We ran G0W0@ωB97X-D3(BJ)//ωB97X-D3(BJ) on gaseous Hf(OMe)4(NHMe2) (name: (dimethylamine)tetramethoxohafnium) (remark: not checked against measurements) and found that its electron binding energy of occupied level 7, numbered downward from the highest with degenerate levels taken together is 14.3 eV, its electron binding energy of occupied level 8, numbered downward from the highest with degenerate levels taken together is 14.4 eV, its electron binding energy of occupied level 9, numbered downward from the highest with degenerate levels taken together is 14.8 eV, its electron binding energy of occupied level 10, numbered downward from the highest with degenerate levels taken together is 14.9 eV, its electron binding energy of occupied level 11, numbered downward from the highest with degenerate levels taken together is 15.1 eV and its electron binding energy of occupied level 12, numbered downward from the highest with degenerate levels taken together is 15.2 eV.
When gaseous VCl3(OEt) (name: trichloro(ethoxo)vanadium) is calculated with G0W0@ωB97X-D3(BJ)//ωB97X-D3(BJ) (remark: not checked against measurements), the electron binding energy of occupied level 7, numbered downward from the highest with degenerate levels taken together is 12.4 eV, the electron binding energy of occupied level 8, numbered downward from the highest with degenerate levels taken together is 12.4 eV, the electron binding energy of occupied level 9, numbered downward from the highest with degenerate levels taken together is 12.8 eV, the electron binding energy of occupied level 10, numbered downward from the highest with degenerate levels taken together is 12.9 eV, the electron binding energy of occupied level 11, numbered downward from the highest with degenerate levels taken together is 13.1 eV and the electron binding energy of occupied level 12, numbered downward from the highest with degenerate levels taken together is 13.3 eV.
When gaseous RuCp(CO) (name: carbonyl(cyclopentadienyl)ruthenium) is calculated with G0W0@ωB97X-D3(BJ)//ωB97X-D3(BJ) (remark: not checked against measurements), the electron binding energy of occupied level 7, numbered downward from the highest with degenerate levels taken together is 9.8 eV, the electron binding energy of occupied level 8, numbered downward from the highest with degenerate levels taken together is 10.4 eV, the electron binding energy of occupied level 9, numbered downward from the highest with degenerate levels taken together is 13.3 eV, the electron binding energy of occupied level 10, numbered downward from the highest with degenerate levels taken together is 13.9 eV, the electron binding energy of occupied level 11, numbered downward from the highest with degenerate levels taken together is 14.3 eV and the electron binding energy of occupied level 12, numbered downward from the highest with degenerate levels taken together is 14.7 eV.
We ran G0W0@ωB97X-D3(BJ)//ωB97X-D3(BJ) on gaseous WF2 (name: tungsten difluoride) (remark: not checked against measurements; a ground state's spin is unsure) and found that its electron binding energy of occupied level 7, numbered downward from the highest with degenerate levels taken together is 18.3 eV, its electron binding energy of occupied level 8, numbered downward from the highest with degenerate levels taken together is 36.3 eV and its electron binding energy of occupied level 9, numbered downward from the highest with degenerate levels taken together is 37.5 eV.
When gaseous HtBu-amd (name: N,N'-di-tert-butylacetamidine) is calculated with G0W0@ωB97X-D3(BJ)//ωB97X-D3(BJ), the electron binding energy of occupied level 7, numbered downward from the highest with degenerate levels taken together is 12.7 eV, the electron binding energy of occupied level 8, numbered downward from the highest with degenerate levels taken together is 12.8 eV, the electron binding energy of occupied level 9, numbered downward from the highest with degenerate levels taken together is 13.6 eV, the electron binding energy of occupied level 10, numbered downward from the highest with degenerate levels taken together is 14.1 eV, the electron binding energy of occupied level 11, numbered downward from the highest with degenerate levels taken together is 14.5 eV and the electron binding energy of occupied level 12, numbered downward from the highest with degenerate levels taken together is 15.0 eV.
We ran G0W0@ωB97X-D3(BJ)//ωB97X-D3(BJ) on gaseous PtF (name: platinum monofluoride) (remark: not checked against measurements) and found that its electron binding energy of occupied level 7, numbered downward from the highest with degenerate levels taken together is 14.4 eV, its electron binding energy of occupied level 8, numbered downward from the highest with degenerate levels taken together is 14.8 eV and its electron binding energy of occupied level 9, numbered downward from the highest with degenerate levels taken together is 34.1 eV.
When gaseous Ru(iPrCp) (name: (isopropylcyclopentadienyl)ruthenium) is calculated with G0W0@ωB97X-D3(BJ)//ωB97X-D3(BJ) (remark: not checked against measurements), the electron binding energy of occupied level 7, numbered downward from the highest with degenerate levels taken together is 9.2 eV, the electron binding energy of occupied level 8, numbered downward from the highest with degenerate levels taken together is 9.6 eV, the electron binding energy of occupied level 9, numbered downward from the highest with degenerate levels taken together is 11.6 eV, the electron binding energy of occupied level 10, numbered downward from the highest with degenerate levels taken together is 11.7 eV, the electron binding energy of occupied level 11, numbered downward from the highest with degenerate levels taken together is 12.0 eV and the electron binding energy of occupied level 12, numbered downward from the highest with degenerate levels taken together is 12.5 eV.
We ran G0W0@ωB97X-D3(BJ)//ωB97X-D3(BJ) on gaseous Nb(SH)2 (name: bis(sulfanyl)niobium) (remark: not checked against measurements) and found that its electron binding energy of occupied level 7, numbered downward from the highest with degenerate levels taken together is 10.4 eV, its electron binding energy of occupied level 8, numbered downward from the highest with degenerate levels taken together is 11.4 eV, its electron binding energy of occupied level 9, numbered downward from the highest with degenerate levels taken together is 11.7 eV, its electron binding energy of occupied level 10, numbered downward from the highest with degenerate levels taken together is 13.9 eV, its electron binding energy of occupied level 11, numbered downward from the highest with degenerate levels taken together is 21.9 eV and its electron binding energy of occupied level 12, numbered downward from the highest with degenerate levels taken together is 39.1 eV.
When gaseous Y(NH2)(NMe2)2 (name: amidobis(dimethylamido)yttrium) is calculated with G0W0@ωB97X-D3(BJ)//ωB97X-D3(BJ) (remark: not checked against measurements), the electron binding energy of occupied level 7, numbered downward from the highest with degenerate levels taken together is 13.5 eV, the electron binding energy of occupied level 8, numbered downward from the highest with degenerate levels taken together is 14.6 eV, the electron binding energy of occupied level 9, numbered downward from the highest with degenerate levels taken together is 15.0 eV, the electron binding energy of occupied level 10, numbered downward from the highest with degenerate levels taken together is 15.0 eV, the electron binding energy of occupied level 11, numbered downward from the highest with degenerate levels taken together is 15.3 eV and the electron binding energy of occupied level 12, numbered downward from the highest with degenerate levels taken together is 19.4 eV.
We ran G0W0@ωB97X-D3(BJ)//ωB97X-D3(BJ) on gaseous VOF3 (name: trifluorooxovanadium) (remark: not checked against measurements) and found that its electron binding energy of occupied level 7, numbered downward from the highest with degenerate levels taken together is 17.4 eV, its electron binding energy of occupied level 8, numbered downward from the highest with degenerate levels taken together is 30.2 eV and its electron binding energy of occupied level 9, numbered downward from the highest with degenerate levels taken together is 37.0 eV.
We ran G0W0@ωB97X-D3(BJ)//ωB97X-D3(BJ) on gaseous FeO(OH) (name: hydroxooxoiron) (remark: not checked against measurements; a ground state's spin is unsure) and found that its electron binding energy of occupied level 7, numbered downward from the highest with degenerate levels taken together is 12.1 eV, its electron binding energy of occupied level 8, numbered downward from the highest with degenerate levels taken together is 12.7 eV, its electron binding energy of occupied level 9, numbered downward from the highest with degenerate levels taken together is 14.3 eV, its electron binding energy of occupied level 10, numbered downward from the highest with degenerate levels taken together is 15.6 eV, its electron binding energy of occupied level 11, numbered downward from the highest with degenerate levels taken together is 15.8 eV and its electron binding energy of occupied level 12, numbered downward from the highest with degenerate levels taken together is 16.8 eV.
When gaseous IrF2Cl (name: chlorodifluoroiridium) is calculated with G0W0@ωB97X-D3(BJ)//ωB97X-D3(BJ) (remark: not checked against measurements), the electron binding energy of occupied level 7, numbered downward from the highest with degenerate levels taken together is 12.3 eV, the electron binding energy of occupied level 8, numbered downward from the highest with degenerate levels taken together is 13.2 eV, the electron binding energy of occupied level 9, numbered downward from the highest with degenerate levels taken together is 13.3 eV, the electron binding energy of occupied level 10, numbered downward from the highest with degenerate levels taken together is 13.7 eV, the electron binding energy of occupied level 11, numbered downward from the highest with degenerate levels taken together is 14.7 eV and the electron binding energy of occupied level 12, numbered downward from the highest with degenerate levels taken together is 15.0 eV.